Compound & Symmetry & System & Functional & Remark & Result \\
\hline
cubic intermetallic Mo$_3$Al & Pm$\bar{3}$n, No. 223 & germanium incorporated on the molybdenum sublattice ($\mathrm{Ge_{Mo}}$) & RPBE on r2SCAN geometries & not checked against measurements & solution energy (against bulk Ge and bulk Mo) 1.56 eV \\
indium gallium oxide (amorphous, 1 In per 5 Ga) & - & In atom (bonded to 6 O; 3.48 Å from the defect) at an O vacancy holding two H (charge +2; as one H on metal and a hydroxyl; the missing O was bonded to 3 Ga; nearest metals Ga at 1.9 Å, Ga at 2.2 Å, Ga at 2.3 Å, In at 3.5 Å and Ga at 3.7 Å) & HSE06 on r2SCAN geometries & such values missed their lab check, which had only other elements; a learned potential made the glass & quadrupole coupling C_Q of ¹¹⁵In 179 MHz \\
bulk CuCl & F-43m & etch reaction CuCl(s) + N2H4(g) → CuCl(N2H4)(g) & RPBE//r2SCAN+rVV10 & only r2SCAN+rVV10 has a lab check's verdict & overall reaction energy per atom removed -0.25 eV \\
InAl3P4 & P-43m & Cr on Al's site, an ordered alloy & HSE06 & this method missed its lab check on levels & zero phonon line (hole capture at charge -1) 1.27 eV; relaxation energy (hole capture at charge -1) 0.21 eV; mean phonon energy (hole capture at charge -1) 36 meV; lower bound on the Huang Rhys factor (hole capture at charge -1) 5.7; classical barrier to nonradiative capture (hole capture at charge -1) 1.37 eV; emission peak if radiative (hole capture at charge -1) 1.06 eV \\